RbMgH₂F (No. 123); PET-MAD-S 1.6 (machine-learned potential) (remark: without LO-TO splitting); highest zone-center phonon frequency: 1052 cm⁻¹
GaAl₂As₃ (No. 20); PET-OMat-S (machine-learned potential); elastic Debye temperature: 360.0 K
HfTa2Ru3 (P4/mmm), on the lattice of HfZr2Ru3; r²SCAN; resistivity times mean free path, ρλ (along c): 16.94 10⁻¹⁶ Ω m²
Hg4S3Te (R3m); vdW-DF2 (remark: without LO-TO splitting); highest zone-center phonon frequency: 229 cm⁻¹
Sc₃In₃YN₇ (No. 160); r²SCAN; formation energy: -1.2 eV per atom
CaLa2Mg (P4mm); SCAN (remark: doubtful: it includes the strain energy of another functional's geometry); formation energy: 0.0 eV per atom
Hg₄CdSeTe₄ (No. 160); GAM (remark: without LO-TO splitting); highest zone-center phonon frequency: 135 cm⁻¹
Pd₂Si₃ (No. 194); PET-OMat-S (machine-learned potential) (remark: without LO-TO splitting); highest zone-center phonon frequency: 323 cm⁻¹
lithium selenogallate (No. 115); LMBJ; mean electron effective mass: 0.26 electron masses
Zn3CdAl2P2N8 (P1); r²SCAN; volume: 11 Å³ per atom
NiRhCu₈ (No. 10); HSE; volume: 12 Å³ per atom
Ca₃SnSe₄ (No. 123), -1.6% biaxial strain parallel to (001); r²SCAN; energy relative to the unstrained cell: 6.042 meV/atom; mean in-plane stress, positive in tension: -2.376 GPa
MgCdHgZnTe4 (Pm); HSE12; longitudinal speed of sound in a polycrystal: 3.353 km/s; transverse speed of sound in a polycrystal: 1.710 km/s; elastic Debye temperature: 177.7 K
Zn₂Sn₂AsBi₃ (No. 5); r²SCAN; mean distance from Bi to its 4 nearest neighbours: 2.828 Å
B3P2Bi (P3m1), on the lattice of B3P2Sb; GGA-PBEsol; density of states within about 0.4 eV of the Fermi level: 0.096 states/eV per atom
Ba₂ZrPbO₆ (No. 225), uniaxially strained by -1% along [111]; vdW-DF-C09; volume: 15 Å³ per atom
AgInZrTe₃ (No. 11); AM05 (remark: doubtful: it includes the strain energy of another functional's geometry); formation energy: -0.5 eV per atom
YIn2AlN4 (Pmm2); r²SCAN; volume: 15 Å³ per atom
Na₃LiCu₄S₄ (No. 12); HSE12s; mean electron effective mass: 0.22 electron masses
Na₂ThAs₂ (No. 164), +2.4% biaxial strain parallel to (112̄0); PET-OMat-S (machine-learned potential) (remark: without LO-TO splitting); highest zone-center phonon frequency: 183 cm⁻¹
CeFeGe₃ (No. 107), +2% [001] uniaxial strain, lateral dimensions fixed; HSE; density of states within about 0.2 eV of the Fermi level: 0.397 states/eV per atom; energy relative to the unstrained cell: 4.273 meV/atom; uniaxial stress, positive in tension: 3.765 GPa
CsKSe (No. 216); GGA-PBEsol; volume: 43 Å³ per atom
Cd₃HgF₈ (No. 6); TM; calculated band gap: 2.2 eV
KZnHgGaSe₄ (No. 82); GW (G0W0@r2SCAN); calculated band gap: 1.3 eV